DFT results

At the r2SCAN+rVV10 level, Ba₃La₂Ge₂Se₄ (R-3m) shows an ω_p,mid/ω_p,max (principal values) of 1, a solar absorptance α_s (flat surface) of 66 %, a visible light transmittance of a film 200 nm thick of 1 %, a localised surface plasmon Q factor (−ε_1/ε_2) for 555 nm light of 0.00, a R at 555 nm of 21 % and an absolute reflectance anisotropy between polarizations at 555 nm of 4 points.

According to r²SCAN, Y₃SnSe₂ (C2/c) has an ω_p,mid/ω_p,max (principal values) of 0.99, a solar absorptance α_s (flat surface) of 60 %, a visible light transmittance of a film 200 nm thick of 0.00 %, a localised surface plasmon Q factor (−ε_1/ε_2) for 555 nm light of 0.00, a R at 555 nm of 35 % and an absolute reflectance anisotropy between polarizations at 555 nm of 1 points.